{"compound": "missing gallium atom with 3 added H near the interface of amorphous Al2O3 on amorphous InGa3Zn2O8", "system": "2.2 Å into the amorphous InGa3Zn2O8 from interface 1", "method": "hybrid DFT (HSE06)", "remark": "one site in one model; includes a wider rearrangement of the stack; not checked against measurements", "binding energy (positive if bound) relative to 3 separate atoms of interstitial H 5.5 Å into the amorphous InGa3Zn2O8 (Fermi level at the VBM of amorphous InGa3Zn2O8) [eV]": -2.10, "binding energy (positive if bound) relative to 3 separate atoms of interstitial H 5.5 Å into the amorphous InGa3Zn2O8 (Fermi level at mid-gap of amorphous InGa3Zn2O8) [eV]": 0.61}